Crystal & Space group & Theory & Result \\
\hline
Rb2Pt3O4 & R-3m & HSE06 & calculated least direct gap 3.04 eV \\
Bi2AlNaK2 & #72 & HSE06 & calculated least direct gap 1.10 eV \\
NaBa2ReO6 & Fm-3m & HSE06 & calculated least direct gap 3.36 eV \\
CsZnNiF6 & Imma & r2SCAN+U & calculated least direct gap 1.14 eV \\
Cs3AsF6 & #12 & HSE06 & calculated least direct gap 5.87 eV \\
Al2O2ClF & #11 & r2SCAN+rVV10 & calculated least direct gap 6.66 eV \\
NbMnO4 & #109 & PBE+U & calculated least direct gap 1.32 eV \\
Au3Ba4CsSb2 & #160 & HSE06 & calculated least direct gap 0.64 eV \\
CuSe2Br & P21/c & HSEsol & calculated least direct gap 2.02 eV; density 4.95 g/cm³; energy above competing phases -17 meV/atom \\
AgNa2PO4 & #121 & HSE06 & calculated least direct gap 4.41 eV \\
K2UTcO6 & Fm-3m & HSE06 & calculated least direct gap 2.35 eV; density 6.25 g/cm³ \\
Pb3S2I2 & C2/m & HSE06 & calculated least direct gap 1.96 eV \\